In the lab, Ge3N4 (phase not stated) shows a formation enthalpy of -15.7 kcal/mol (298 K). With PBEsol, we obtain for spinel Ge₃N₄ a formation energy of -0.11 eV atom⁻¹.

With PBEsol, we obtain for NbRu₂Ti [#123] a formation energy of -0.47 eV atom⁻¹.

With rSCAN, we obtain for SbBN2 [P-6m2] (remark: doubtful: it includes the strain energy of another functional's geometry) a formation energy of 1.44 eV atom⁻¹.

With MACE-MPA-0+D3(BJ) (machine-learned potential), we obtain for GeO₆Ti₂ [#5] a formation energy of -2.68 eV atom⁻¹.

Calculations on Ge₂S₅SbSc [#156] with LDA (remark: doubtful: it includes the strain energy of another functional's geometry) yield a formation energy of -0.80 eV atom⁻¹.

Calculations on As₂Ga₃P [#119] with PET-OMAD-S+D3(BJ) (machine-learned potential) yield a formation energy of -0.30 eV atom⁻¹.

Calculations on VTa2C3 [P-3m1] with MACE-MPA-0 (machine-learned potential) yield a formation energy of -0.55 eV atom⁻¹.

Calculations on S₆Sn₂Ta [#164] with r2SCAN (remark: doubtful: it includes the strain energy of another functional's geometry) yield a formation energy of -0.68 eV atom⁻¹.

With PBE, we obtain for Hf₂KO₆Sc [#123] (remark: doubtful) a formation energy of -2.89 eV atom⁻¹.

In the lab, FLi (Fm-3m) shows a formation enthalpy of -3.192 eV/atom (298 K). Calculations on FLi [#221] with SevenNet-0 (machine-learned potential) yield a formation energy of -2.65 eV atom⁻¹.

Calculations on Al₂NbO₆Sr [#155] with PBEsol (remark: doubtful: it includes the strain energy of another functional's geometry) yield a formation energy of -2.70 eV atom⁻¹.

Calculations on Ge₃HfNi₆Si₃ [#187] with SCAN (remark: doubtful: it includes the strain energy of another functional's geometry) yield a formation energy of -0.44 eV atom⁻¹.

Experiment gives ZrSi (orthorhombic) a formation enthalpy of -35.4 kcal/mol. Calculations on ZrSi [Cmcm] with revTPSS (remark: doubtful: it includes the strain energy of another functional's geometry) yield a formation energy of -0.53 eV atom⁻¹.

Calculations on Ag₃Ca₃PSb₂ [#174] with PBEsol yield a formation energy of -0.75 eV atom⁻¹.

With LDA, we obtain for ordered PtS₀.₇₅Se₁.₂₅ [#156] (remark: doubtful: it includes the strain energy of another functional's geometry) a formation energy of -0.43 eV atom⁻¹.

With PET-OMat-S (machine-learned potential), we obtain for Cd₃SeTe₂ [#156] a formation energy of -0.50 eV atom⁻¹.